Calculated properties

* Ag (space group Fm-3m), Co on Ag's site: GGA-PBEsol local magnetic moment of the Co defect atom along the cell's 1.72 μB
* scandium trialuminide (space group Pm-3m, no. 221), substitutional cobalt impurity at the aluminum site (CoAl): RPBE (remark: it's magnetic in only some functionals) local magnetic moment of the Co defect atom along the cell's 0.78 μB
* zirconium trialuminide (space group I4/mmm, no. 139), substitutional cobalt impurity at the zirconium site (CoZr), D023 structure: GGA-PBEsol (remark: it's magnetic in only some functionals) local magnetic moment of the Co defect atom along the cell's 0.00 μB
* intermetallic Ni2Al3 (space group P-3m1, no. 164), substitutional cobalt impurity at the aluminum site (CoAl), the 2d Al site: GGA-PBEsol local magnetic moment of the Co defect atom along the cell's 1.40 μB
* NbSi2 (space group P6222), Co on Si's site: RPBE local magnetic moment of the Co defect atom along the cell's 1.12 μB
* Mo3Si (space group Pm-3n), Co on Si's site: GGA-PBEsol (remark: it's magnetic in only some functionals) local magnetic moment of the Co defect atom along the cell's 0.00 μB
* WSi2 (space group I4/mmm), Co on Si's site: RPBE local magnetic moment of the Co defect atom along the cell's 1.35 μB
* nickel monoaluminide (space group Pm-3m, no. 221), substitutional cobalt impurity at the aluminum site (CoAl): RPBE local magnetic moment of the Co defect atom along the cell's 1.55 μB